Calculated properties

rVV10 predicts that Hf₂ZrV₂Se₁₀ (C2/m, No. 12) has a bulk modulus K of 37 GPa. r²SCAN predicts that Zn-site Au (Au_Zn) in Zr₄ZnInC₂ (P-6m2, No. 187) (1 in 4) has an electronic DOS in a window of about ±0.4 eV centered on the Fermi energy of 0.521 states/eV per atom. PET-MAD-S 1.6 (machine-learned potential) gives BaIr₄In₆ (I-42m, No. 121) a lowest zone-center optical phonon frequency (negative if imaginary) of 36.09 cm⁻¹. HSE predicts that Cu₂CdIn₂Se₅(010) surface (Cm, No. 8) (4.1 Å film) (remark: doubtful: it includes the strain energy of another functional's geometry) has a surface energy σ of 0.28 J m⁻². GGA-PBEsol predicts that Cs₂CuAuCl₂Br₄(100) surface (I4/mmm, No. 139) (11.2 Å film) has an ionization energy of 5.79 eV. r²SCAN gives Ti-site Ta (Ta_Ti) (site 2 of 2) in Ti₃SnC (C2/m, No. 12) (1 in 18) an electronic DOS in a window of about ±0.4 eV centered on the Fermi energy of 0.865 states/eV per atom. optB88-vdW predicts that S-site Br (Br_S) (site 1 of 3) in ordered PtSSe₀.₂₅Te₀.₇₅ (Cm, No. 8) (1 in 12) (remark: doubtful: it includes the strain energy of another functional's geometry) has a substitution energy E_sub of 0.53 eV. HSE predicts that the (110) surface of MnPd3Al4 (P4/mmm) (4.2 Å film) has a magnetic moment of 0.48 μB/atom. MS-B86bl gives Ba₃MgAg₂(110) surface (P4/mmm, No. 123) (11.4 Å film) an electronic DOS in a window of about ±0.2 eV centered on the Fermi energy of 1.104 states/eV per atom. HSE gives a neutral Nd vacancy (V_Nd) in NdPd₃S₄ (Pm-3n, No. 223) (32-atom cell) a total spin moment per cell of 8.971 μB and a largest atomic spin magnetic moment of 2.995 μB. vdW-DF-cx predicts that TaW₂(001) surface (C2/m, No. 12) (6.1 Å film) (remark: doubtful: it includes the strain energy of another functional's geometry) has a surface energy σ of 4.01 J m⁻². WC predicts that the (100) surface of ZnP2 (Pna21) (18.4 Å film) (remark: doubtful: it includes the strain energy of another functional's geometry) has a surface energy σ of 0.64 J m⁻². GGA-PBEsol gives Y₂Rh₄AlGe₃ (P-4m2, No. 115) an E_f of -0.92 eV/atom. HSE predicts that Cs2TeCl4I2 (I4/mmm) has a calculated largest E_g near the Fermi energy of 2.482 eV and a calculated HOMO-LUMO gap of 2.482 eV. r2SCAN+D3(BJ) gives Ru₄SeCl₉Br₂ (P1, No. 1) (middle pair) an electronic DOS in a window of about ±0.4 eV centered on the Fermi energy of 0.624 states/eV per atom. r2SCAN+D3(BJ) gives a sheet of PdGeSe4 (P2/m) (1 layer) an E_f of -0.19 eV/atom. LDA gives Se-site P (P_Se) (site 3 of 3) in Zr₂TiSe₃Te₃ (P3m1, No. 156) (1 in 12) an electronic DOS in a window of about ±0.4 eV centered on the Fermi energy of 0.314 states/eV per atom. r²SCAN predicts that F substituting for O in Ti3Cu3O (Fd-3m) (1 in 4) has a cell parameter a of 11.19 Å, a mean distance between the dopant and its 6 nearest neighbours of 2.207 Å and a volumetric strain based on volume per atom of 0.959 %. PBEsol+DMFT predicts that Co-site Al (Al_Co) (site 3 of 3) in Co₃Pt₂Pd₂Ni (P-4m2, No. 115) (1 in 12) has a maximum long-time d-shell magnetic moment in the paramagnetic phase of 1.811 μB and a largest instantaneous d-shell magnetic moment of 1.970 μB. HSE gives Ag5Pb2O6 (P-31m) an electronic DOS in a window of about ±0.4 eV centered on the Fermi energy of 0.080 states/eV per atom. PET-OMat-S (machine-learned potential) predicts that V₆CrOs₄Ru (Imm2, No. 44) has an E_f of -0.28 eV/atom. HSE gives ordered In₀.₇₅Ga₀.₂₅N (R-3m, No. 166) a calculated band gap of 1.31 eV. r²SCAN gives a neutral As-on-Se antisite defect (As_Se) in Sn₄AsSeS₂ (P2/m, No. 10) (32-atom cell, from the pure elements) a defect formation enthalpy ΔH_f of 0.75 eV. r²SCAN predicts that a neutral Ta-on-W antisite defect (Ta_W) (next to 1 Mo and 7 Ta) in Ta₅W₆Mo (Immm, No. 71) (24-atom cell, from the pure elements) has a defect formation enthalpy ΔH_f of 0.22 eV. LDA predicts that a two-dimensional (2D) nanosheet of ordered In₀.₅Ga₀.₅Se₀.₅Te₀.₅ (P6₃mc, No. 186) (1 layer) (remark: doubtful) has an ionization energy of 6.01 eV. B3LYP predicts that Ga₁₄Se₇Bi₂Te₁₂ (P1, No. 1) (close pair) (remark: doubtful) has a calculated largest E_g near the Fermi energy of 0.703 eV. GGA-PBEsol gives MoPtPd(010) surface (Imm2, No. 44) (9.8 Å film) an electronic DOS in a window of about ±0.2 eV centered on the Fermi energy of 0.970 states/eV per atom. HSE gives TiNiCuAl (F-43m, No. 216) an electronic DOS in a window of about ±0.2 eV centered on the Fermi energy of 0.323 states/eV per atom and a mean Fermi velocity ⟨v_F⟩ of 4.347 10⁵ m/s. r²SCAN predicts that TaNbSn (I4mm, No. 107) has an electronic DOS in a window of about ±0.2 eV centered on the Fermi energy of 0.419 states/eV per atom and a mean Fermi velocity ⟨v_F⟩ of 4.826 10⁵ m/s. GGA-PBEsol gives O-site N (N_O) (next to 2 Bi and 1 In) in InBiO₄ (Cmmm, No. 65) (1 in 16) a total spin moment per cell of 1 μB and a largest atomic spin magnetic moment of 0.805 μB. TM predicts that Se-site As (As_Se) (site 2 of 2) in Zn₆SSe₂Te₃ (P3m1, No. 156) (25% As) has a calculated HOMO-LUMO gap of 0.000 eV. r²SCAN gives Al-site Cd (Cd_Al) (site 2 of 3) in ScGa₃Al₃N₇ (Cm, No. 8) (1 in 9) a total spin moment per cell of 1 μB and a largest atomic spin magnetic moment of 0.436 μB.